DFT results

We ran HSE06 with spin–orbit coupling on Th2Re2Si2C [C2/m] and found that its undoped Seebeck coefficient (300 K) is -16 μV/K, its undoped Seebeck coefficient (600 K) is -17 μV/K and its undoped Seebeck coefficient (900 K) is -15 μV/K.
We ran r²SCAN with spin–orbit coupling on tetragonal Ag2MgTiSe4 [No. 82] (remark: The undoped crystal's own electrons and holes change the coefficient by 10 μV/K or more up to 10¹⁸ per cm³ at 900 K, and the second set's often at heavier doping and lower temperature too. Those values hang on the gap, and on giving electrons and holes the same relaxation time. r2SCAN usually makes a gap too narrow. HSE06 gives these bands a gap of 2.02 eV) and found that its undoped Seebeck coefficient (600 K) is 37 μV/K and its undoped Seebeck coefficient (900 K) is -25 μV/K.